Calculated properties

Compound	Space group	Case	Functional	Remark	Result
MgZn2F6	P-31m	-	vdW-DF3-opt2	-	harmonic average of the effective mass of holes over crystal directions 2.158 mₑ
Ta2Nb4CN5	P-6m2	point defect Sb_N (site 1 of 3), 1/20 substitution	r2SCAN+D3(BJ)	-	substitution energy 9.97 eV
La2NSeF	C2/m	(0 1 0)-oriented surface, 8.1 Å thick	vdW-DF3-opt1	doubtful: it includes the strain energy of another functional's geometry	surface formation energy 0.97 J m-2
TaPt2Ni	Pmmn	(1 0 0)-oriented surface, 8.8 Å thick	PET-OMat-S (machine-learned potential)	-	surface formation energy 2.03 J m-2
Y3Ge2Si2	C2/m	(001) surface, 20.0 Å film	DFT-LDA	-	work function 3.21 eV
Ti2AlSn	P4/mmm	neutral point defect Vac_Al, 32-atom supercell	r²SCAN	-	density of states within about 0.4 eV of the Fermi energy 0.738 states/eV per atom
VCu3O6	Cmc2_1	(1 0 0)-oriented surface, 7.9 Å thick	GGA-PBEsol	-	magnetic moment 0.02 μB per atom
MoPt	P4/mmm	(1 0 1)-oriented surface, 6.8 Å thick	LDA (VWN)	doubtful: it includes the strain energy of another functional's geometry	surface formation energy 2.67 J m-2
Ti4RhPd	P4/mmm	-	PET-MAD-S 1.6 (machine-learned potential)	-	ΔH_f -0.58 eV per atom
GeTaO3	C2	-	GGA-PBEsol	-	volume 15.6 A^3/atom
ordered InP0.8Sb0.2	Imm2	(1 0 0)-oriented surface, 8.5 Å thick	mTASK	-	IP 5.21 eV
Cs2In2As2S	-	film, in (110) orientation,, film thickness ~12 Å, plane indexed on the ordered lattice, Tl replacing the outermost Cs atoms	DFT-LDA	-	electron affinity (EA) 3.65 eV